We ran transition-state theory on r2SCAN+rVV10 on the reaction SiH4(g) → SiH3* + H* (dissociative adsorption) at the two atoms of one dimer (bare Si and bare Si) on Si(001)-(2×1):H surface, apart from the reacting sites (2.36 nm² cell) (remark: this method missed its lab check on barriers) and found that its log10 of the gas-surface reaction rate in s⁻¹ per free site at a reactant gas pressure of 1 Torr and 400 °C is 3.1, its log10 of the gas-surface reaction rate in s⁻¹ per free site at a reactant gas pressure of 1 Torr and 600 °C is 3.1, its log10 of the gas-surface reaction rate in s⁻¹ per free site at a reactant gas pressure of 1 Torr and 800 °C is 3.1, its log10 of the gas-surface reaction rate in s⁻¹ per free site at a reactant gas pressure of 1 Torr and 1000 °C is 3.2, its log10 of the rate constant in s⁻¹ from the adsorbed state at 400 °C is 10.5 and its log10 of the rate constant in s⁻¹ from the adsorbed state at 600 °C is 10.8. When the etch step (*O)Si(OH)3 + H2O(g) → *OH + Si(OH)4(g) (H2O breaking the last Si-O back bond; once the site has reacted with 2 H2O) on SiO2 (amorphous, OH surface density 4.1/nm²) (at the Si that starts bonded to O at 1.62, O at 1.63, O at 1.63 and O at 1.63 Å, whose 1.63 Å bond breaks, 1.45 nm² cell) is calculated with transition-state theory on rev-vdW-DF2//r2SCAN+rVV10 (remark: r2SCAN+rVV10 missed its lab check on barriers; a higher saddle may lie on the way; one patch of a glass that a learned potential made; one site of one small amorphous model; the surface is metastable, as it has a lower form), the log₁₀[r(1 Torr, 25 °C)/s⁻¹] for reaction from the gas phase (r per free site) is -14.2, the log₁₀[r(1 Torr, 250 °C)/s⁻¹] for reaction from the gas phase (r per free site) is -7.5, the log₁₀[r(1 Torr, 600 °C)/s⁻¹] for reaction from the gas phase (r per free site) is -3.9, the log10 of the rate constant in s⁻¹ for reaction from the adsorbed state at 25 °C is -13.5, the log10 of the rate constant in s⁻¹ for reaction from the adsorbed state at 250 °C is -2.7 and the log10 of the rate constant in s⁻¹ for reaction from the adsorbed state at 600 °C is 3.0.